DFT results

[DFT (r2SCAN)] Pd14 Te1 [P-1]: mean Bader atomic volume of palladium = 15.2 Å³, mean Bader atomic volume of tellurium = 18.2 Å³
[DFT (r2SCAN)] Ca2 In9 Mg1 [P4/mmm]: reflectance at 450 nm = 82 %, reflectance at 550 nm = 85 %, reflectance at 633 nm = 85 %, reflectance at 650 nm = 85 %
[DFT (r2SCAN)] La2 Sn2 Y3 [C2/m], 119Sn Mössbauer spectroscopy: Sn Mössbauer isomer shift with respect to CaSnO3 or SnO2 = 1.79 mm/s, electric quadrupole splitting at the tin nucleus = -0.59 mm/s, V_zz(Sn) = 6.45 ×10²¹ V/m², asymmetry parameter η of the Sn EFG tensor = 0.83
[r²SCAN+rVV10] C14H20N2O2S [P2_1]: V_zz(S) = 3.13 ×10²¹ V/m², asymmetry parameter η of the S EFG tensor = 0.17, S NQCC (absolute value) = 5.25 MHz, max. NQR freq. (S) = 2.64 MHz
[DFT (r2SCAN)] Mo1 Te2 Zr6 [P-62m]: ħω_p (intraband, unscreened) = 2.78 eV, minimum unscreened plasma energy over polarizations = 1.94 eV, lowest plasmon energy = 17.91 eV, localised surface plasmon Q factor (−ε_1/ε_2) for 633 nm light = 0.01, total solar absorptance of an opaque surface = 41 %, daylight transmittance of a 10 nm film = 22 %
[r²SCAN+rVV10] Cl6 Fr2 Ir1 [Fm-3m]: energy above the ground-state hull = 0.0 meV per atom, density = 5.19 g/cm³, formation energy E_f calculated with spin–orbit coupling (SOC) = -1.539 eV per atom
[DFT (r2SCAN)] Ir1 Ni1 Rh1 Ta1 [Pmmm]: tantalum 5d occupation number per atom = 3.8, E_F-referenced center of mass of the occupied Ta 5d partial DOS = -3.77 eV, nickel 3d occupation number per atom = 8.7, E_F-referenced center of mass of the occupied Ni 3d partial DOS = -2.19 eV, rhodium 4d occupation number per atom = 8.3, E_F-referenced center of mass of the occupied Rh 4d partial DOS = -3.30 eV
[DFT (r2SCAN)] strontium orthogermanate [Ama2]: elastic constant C11 = 126 GPa, elastic constant C12 = 55.8 GPa, elastic constant C13 = 47.5 GPa, elastic constant C22 = 85.7 GPa, elastic constant C23 = 70.3 GPa, elastic constant C33 = 164 GPa